An ordered monolayer of the carboxylic acid C12H24O3 (R-COOH → RCOO* + ½ H2, R = 11-hydroxyundecyl) on bare Al(111) (4.84 molecules per nm², 1 per cell) was studied in r2SCAN+rVV10 on rev-vdW-DF2 geometries (remark: this kind of calculation missed its lab check; such changes were mostly too negative; a thicker slab binds a little more weakly; its size may be too small, as electrons may leak into the layer), where its work function change upon coating equals -2.64 eV. An ordered monolayer of the alkyne C8H6 (Ge-H* + R-C≡CH → Ge-CH=CHR*, R = phenyl) on Ge(111), with one H on each top Ge atom (3.61 molecules per nm², 2 per cell) was studied in optB88-vdW on rev-vdW-DF2 geometries (remark: this kind of calculation missed its lab check; such changes were mostly too negative), where its work function change upon coating (vacuum level shift, no band bending) equals -0.83 eV. Within r2SCAN+rVV10 on rev-vdW-DF2 geometries, an ordered monolayer of the silanetriol C2H8O3Si (O-H* + R-Si(OH)3 → O-Si(OH)2R* + H2O, R = ethyl) on 4H-SiC(0001), with one OH on each top Si atom (4.88 molecules per nm², 2 per cell) (remark: this kind of calculation missed its lab check; on the hexagonally stacked one of this polytype's two terraces; such changes were mostly too negative; the silanes aren't cross-linked; the uncoated slab has two close forms, which differ in work function) is found to have a work function change upon coating (vacuum level shift, no band bending) of -0.13 eV. An ordered monolayer of the phosphonic acid C11H26NO3P (R-PO(OH)2 → RPO3H* + ½ H2, R = 11-aminoundecyl) on bare Ir(111) (4.49 molecules per nm², 2 per cell) was studied in BEEF-vdW on rev-vdW-DF2 geometries (remark: this kind of calculation missed its lab check; such changes were mostly too negative), where its work function change upon coating equals -2.37 eV. An ordered monolayer of the amine C10H6F17N (R-NH2 → RNH2*, R = 1H,1H,2H,2H-perfluorodecyl) on pristine Pt(111) (Γ = 3.75 molecules nm⁻², 1/cell) was studied in rev-vdW-DF2 (remark: this kind of calculation missed its lab check; such changes were mostly too negative), where its work function change upon coating equals -2.08 eV. Within r2SCAN+rVV10 on rev-vdW-DF2 geometries, an ordered monolayer of the amine C10H6F17N (R-NH2 → RNH2*, R = 1H,1H,2H,2H-perfluorodecyl) on pristine Au(111) (Γ = 2.75 molecules nm⁻², 1/cell) (remark: this kind of calculation missed its lab check; such changes were mostly too negative; without the herringbone reconstruction) is found to have a work function change upon coating of -1.23 eV. An ordered monolayer of the phosphonic acid C11H26NO3P (R-PO(OH)2 → RPO3H* + H*, R = 11-aminoundecyl, H* on a surface anion) on unpassivated (110) face of rutile-structured TiO2 (Γ = 2.61 molecules nm⁻², 1/cell) was studied in rev-vdW-DF2 (remark: this kind of calculation missed its lab check; sensitive to the slab's thickness; such changes were mostly too negative), where its work function change upon coating (vacuum level shift, no band bending) equals -1.32 eV. An ordered monolayer of the thiol C2H6S (R-SH → RS* + ½ H2, R = ethyl) on bare RuAl(110) (5.32 molecules per nm², 2 per cell) was studied in r2SCAN+rVV10 on rev-vdW-DF2 geometries (remark: this kind of calculation missed its lab check; r2SCAN+rVV10's magnetism here may be an artefact; such changes were mostly too negative), where its work function change upon coating equals -1.39 eV. Within optB88-vdW on rev-vdW-DF2 geometries, an ordered monolayer of the alcohol C12H26O (R-OH → RO* + H*, R = dodecyl, H* on a surface anion) on unpassivated (110) face of rutile-structured GeO2 (Γ = 3.74 molecules nm⁻², 2/cell) (remark: this kind of calculation missed its lab check; sensitive to the slab's thickness; such changes were mostly too negative; protons moved, so the layer isn't quite the equation's product) is found to have a work function change upon coating (vacuum level shift, no band bending) of -2.29 eV. Within optB88-vdW on rev-vdW-DF2 geometries, an ordered monolayer of the carboxylic acid C12H24O3 (R-COOH → RCOO* + ½ H2, R = 11-hydroxyundecyl) on pristine Ni(111) (Γ = 3.85 molecules nm⁻², 1/cell) (remark: this kind of calculation missed its lab check; such changes were mostly too negative; noisy by about 0.05 eV) is found to have a work function change upon coating of -0.76 eV. An ordered monolayer of the carboxylic acid C7HF5O2 (R-COOH → RCOO* + H*, R = pentafluorophenyl, H* on a surface anion) on clean GaN(10-10) (Γ = 4.06 molecules nm⁻², 2/cell) was studied in optB88-vdW on rev-vdW-DF2 geometries (remark: this kind of calculation missed its lab check; such changes were mostly too negative), where its work function change upon coating (vacuum level shift, no band bending) equals 0.44 eV. Within optB88-vdW on rev-vdW-DF2 geometries, an ordered monolayer of the amine C12H27N (R-NH2 → RNH2*, R = dodecyl) on clean AlN(10-10) (Γ = 4.32 molecules nm⁻², 2/cell) (remark: this kind of calculation missed its lab check; such changes were mostly too negative; protons moved, so the layer isn't quite the equation's product) is found to have a work function change upon coating (vacuum level shift, no band bending) of -0.62 eV. An ordered monolayer of the silanetriol C10H7F17O3Si (O-H* + R-Si(OH)3 → O-Si(OH)2R* + H2O, R = 1H,1H,2H,2H-perfluorodecyl) on Si(111), with one OH on each top Si atom (Γ = 2.23 molecules nm⁻², 2/cell) was studied in BEEF-vdW on rev-vdW-DF2 geometries (remark: this kind of calculation missed its lab check; such changes were mostly too negative; the silanes aren't cross-linked), where its work function change upon coating (vacuum level shift, no band bending) equals 0.53 eV. An ordered monolayer of the alkyne C20H38 (R-C≡CH → RCC* + ½ H2, R = octadecyl) on pristine Rh(111) (Γ = 4.6 molecules nm⁻², 2/cell) was studied in BEEF-vdW on rev-vdW-DF2 geometries (remark: this kind of calculation missed its lab check; such changes were mostly too negative), where its work function change upon coating equals -1.28 eV. An ordered monolayer of the sulfonic acid C4H10O3S (R-SO3H → RSO3* + H*, R = butyl, H* on a surface anion) on pristine m-ZrO2(-111) (Γ = 4.51 molecules nm⁻², 2/cell) was studied in rev-vdW-DF2 (remark: this kind of calculation missed its lab check; such changes were mostly too negative), where its work function change upon coating (vacuum level shift, no band bending) equals -0.87 eV. An ordered monolayer of the amine C18H39N (R-NH2 → RNH2*, R = octadecyl) on clean MgO(100) (Γ = 4.55 molecules nm⁻², 2/cell) was studied in optB88-vdW on rev-vdW-DF2 geometries (remark: this kind of calculation missed its lab check; such changes were mostly too negative), where its work function change upon coating (vacuum level shift, no band bending) equals -1.53 eV.